Computed values

crystal, case, method, remark, free-surface segregation energy from a substitutional site in bulk Ru (negative if bound) (solute at its most stable site on either fracture surface) [eV]
Cu atom at the [1-100]-axis symmetric tilt grain boundary on the (11-21) plane of hcp Ru, one solute per 0.84 nm² of boundary area, r2SCAN, not checked against measurements; the host has moments that may be an artifact, -1.43